First-principles data

compound, symmetry, system, method, remark, result
TiZr2S5Se, Cm, -, r2SCAN+rVV10, -, directionally averaged hole effective mass (harmonic mean) 0.310 m0
alpha-cristobalite GeO2, P41212, -, r2SCAN, -, directionally averaged hole effective mass (harmonic mean) 2.604 m0
Cs2KRhCl6, Fm-3m, -, AM05, -, directionally averaged hole effective mass (harmonic mean) 3.882 m0
Ca3Al3Sn2NbO14, P321, -, WC, -, directionally averaged hole effective mass (harmonic mean) 2.702 m0
CH3Cl3Sn, Pnma, at 2 GPa, r2SCAN+D3(BJ), doubtful, directionally averaged hole effective mass (harmonic mean) 1.205 m0
KCdFBrCl, Cm, -, AM05, doubtful, directionally averaged hole effective mass (harmonic mean) 3.663 m0
Li2Ga2S3Te, C2, -, PBEsol, -, directionally averaged hole effective mass (harmonic mean) 0.545 m0; Voigt–Reuss–Hill shear modulus 19.11 GPa; VRH Young's modulus 49.59 GPa; Poisson's ratio (Voigt–Reuss–Hill average) 0.297; isotropic aggregate V_P 4.294 km s⁻¹
Mg4Nb2S9, P63/m, -, TM, -, directionally averaged hole effective mass (harmonic mean) 0.592 m0
Li6AsSb, P-6m2, -, PBEsol, -, directionally averaged hole effective mass (harmonic mean) 0.408 m0; Voigt–Reuss–Hill shear modulus 27.27 GPa; VRH Young's modulus 63.80 GPa; elastic stiffness constant C11 81.41 GPa; elastic stiffness constant C12 19.21 GPa
ordered Sn0.5Ge0.5Sc2S4, R3m, -, LDA, -, directionally averaged hole effective mass (harmonic mean) 0.871 m0
KAlSeTe, P21, -, PBEsol, -, directionally averaged hole effective mass (harmonic mean) 1.579 m0; total-energy difference E − E(ordered I212121) -14.07 meV per atom
Ba2MgS3, P-3m1, -, r2SCAN, -, directionally averaged hole effective mass (harmonic mean) 0.587 m0; Voigt–Reuss–Hill shear modulus 20.43 GPa; VRH Young's modulus 54.17 GPa; elastic stiffness constant C11 67.98 GPa; elastic stiffness constant C12 45.09 GPa